DFT results

ωB97M-V//ωB97X-D3(BJ) predicts that the gas-phase ligand exchange ScBr3 + AlI3 → ScBr2I + AlBrI2 (remark: not checked against measurements) has an enthalpy change of the reaction at 298 K of 2.8 kJ/mol, a Gibbs free energy change for the reaction at 100 °C and 1 bar of -4.0 kJ/mol, a Gibbs free energy change for the reaction at 200 °C and 1 bar of -5.9 kJ/mol, a Gibbs free energy change for the reaction at 300 °C and 1 bar of -7.8 kJ/mol and a Gibbs free energy change for the reaction at 400 °C and 1 bar of -9.6 kJ/mol. CCSD(T)//PBE0-D3(BJ) predicts that the gas-phase reaction GeMe3(StBu) → GeMe3(SH) + Me2C=CH2 (remark: not checked against measurements) has a reaction enthalpy ΔHr at T = 298 K of 68.9 kJ/mol. optB88-vdW//PBE0-D3(BJ) gives the gas-phase reaction Rh(hfac)(CO)2 → Rh(hfac)(CO) + CO (hfac: hexafluoroacetylacetonate) (remark: not checked against measurements) a reaction enthalpy ΔrH at T = 298 K of 226.5 kJ/mol. r²SCAN-D4//PBE0-D3(BJ) gives the gas-phase reaction C2H6 → C2H4 + H2 (remark: not checked against measurements) a reaction enthalpy ΔrH at T = 298 K of 146.1 kJ/mol. PW6B95-D3(BJ)//ωB97X-D3(BJ) predicts that the gas-phase reaction MoOF4 + Si(OSiH3)3 → MoOF3 + SiF(OSiH3)3 (second reactant: a molecular model of an E′ centre, which is a threefold Si with an unpaired electron; surface modeled: silica) (remark: not checked against measurements) has an enthalpy change of the reaction at 298 K of -258.7 kJ/mol. ωB97M-V//PBE0-D3(BJ) predicts that the gas-phase reaction Co(iPr-dad)2 → Co(CH3CH(CH3)NCHCHNH)(iPr-dad) + CH3CHCH2 (iPr-dad: 1,4-diisopropyl-1,4-diazabutadiene) (remark: not checked against measurements; spin-contaminated) has a reaction enthalpy ΔrH at T = 298 K of 87.6 kJ/mol. CCSD(T)//ωB97X-D3(BJ) gives the gas-phase abstraction reaction of HfCl₄ with CH₃ to give HfCl₃ and CH₃Cl (remark: the same calculation in ωB97M-V missed its lab check on transition metals' reaction enthalpies; strong spin-orbit coupling is left out) an enthalpy change of the reaction at 298 K of 154.9 kJ/mol. r²SCAN-D4//ωB97X-D3(BJ) (ωB97X-V for some structures) predicts that the gas-phase oxidative addition MoCp(CO)(NO) + CH3CH2I → Mo(C2H5)CpI(CO)(NO) (remark: the same calculation in ωB97M-V missed its lab check on transition metals' reaction enthalpies) has an enthalpy change of the reaction at 298 K of -165.1 kJ/mol. RPBE//PBE0-D3(BJ) predicts that the gas-phase reaction MeCpH → MeCp + H (MeCpH: 1-methylcyclopentadiene) has a reaction enthalpy ΔrH at T = 298 K of 310.5 kJ/mol. PW6B95-D3(BJ)//ωB97X-D3(BJ) predicts that the gas-phase oxidative addition Ru(dmbd)(CO)2 + SiH2Cl2 → RuH(SiHCl2)(dmbd)(CO)2 (dmbd: 2,3-dimethylbutadiene) (remark: the same calculation in ωB97M-V missed its lab check on transition metals' reaction enthalpies; the bond is only partly broken in the product) has an enthalpy change of the reaction at 298 K of -118.2 kJ/mol. ωB97M(2)//PBE0-D3(BJ) gives the gas-phase reaction Al(CH3CH(CH2)CH3)2(Me-amd) → Al(CH3CH(CH2)CH3)2 + Me-amd (Me-amd: N,N'-dimethylacetamidinate) (remark: not checked against measurements) a reaction enthalpy ΔrH at T = 298 K of 507.7 kJ/mol. ωB97M-V//ωB97X-D3(BJ) gives the gas-phase oxidative addition Rh(MeCp) + H2 → RhH2(MeCp) (remark: this method missed its lab check on transition metals' reaction enthalpies) an enthalpy change of the reaction at 298 K of -114.7 kJ/mol, a Gibbs free energy change for the reaction at 100 °C and 1 bar of -64.0 kJ/mol, a Gibbs free energy change for the reaction at 200 °C and 1 bar of -50.1 kJ/mol, a Gibbs free energy change for the reaction at 300 °C and 1 bar of -36.2 kJ/mol and a Gibbs free energy change for the reaction at 400 °C and 1 bar of -22.2 kJ/mol. r²SCAN-D4//PBE0-D3(BJ) predicts that the gas-phase reaction IrI3 + NH3 → IrI2(NH2) + HI (remark: not checked against measurements; a ground state's spin is unsure) has a reaction enthalpy ΔHr at T = 298 K of 57.7 kJ/mol. PBE0-D3(BJ) predicts that the gas-phase reaction Zr(vinyl)4 → ZrH(vinyl)3 + C2H2 (remark: not checked against measurements) has a reaction enthalpy ΔHr at T = 298 K of 186.6 kJ/mol and an entropy change of the reaction at 298 K and 1 bar of 119 J/(mol K). PW6B95-D3(BJ)//ωB97X-D3(BJ) gives the gas-phase protolysis MoCp(CO)2(NO) + CH3OH → Mo(CH3O)(CO)2(NO) + CpH (remark: the same calculation in ωB97M-V missed its lab check on transition metals' reaction enthalpies) an enthalpy change of the reaction at 298 K of 139.4 kJ/mol. PBE0-D3(BJ) gives the gas-phase reaction WCl6 + H2O → WCl5(OH) + HCl (remark: not checked against measurements) a reaction enthalpy ΔHr at T = 298 K of -4.0 kJ/mol and an entropy change of the reaction at 298 K and 1 bar of 24 J/(mol K).